{"compound": "LiBO2", "space_group": "Cmc21", "method": "HSE06 hybrid DFT", "formation energy [eV/atom]": -2.4, "measured": "LiBO2 (P21/c): formation enthalpy = -1032.2 kJ/mol, or -2.6745 eV/atom (298.15 K)"}
{"compound": "GeNiZr", "space_group": "Pnma, no. 62", "method": "HSE06 hybrid DFT", "formation energy [eV/atom]": -0.9}
{"compound": "Br3Cl2Sc", "space_group": "C2/m, no. 12", "method": "r²SCAN+rVV10", "formation energy [eV/atom]": -1.5}
{"compound": "CsCl-type CoSc", "method": "r2SCAN meta-GGA", "formation energy [eV/atom]": -0.3}
{"compound": "HgIn2Pt3", "space_group": "P6/mmm, no. 191", "method": "r²SCAN+rVV10", "formation energy [eV/atom]": -0.4}
{"compound": "H3TiV", "space_group": "P4/nmm, no. 129", "method": "r2SCAN meta-GGA", "formation energy [eV/atom]": -0.4}
{"compound": "Cl2I2Ta", "space_group": "Immm, no. 71", "method": "optB86b-vdW", "formation energy [eV/atom]": -1.0}
{"compound": "TlHgInTe4", "space_group": "I-4", "method": "r2SCAN meta-GGA", "formation energy [eV/atom]": -0.3}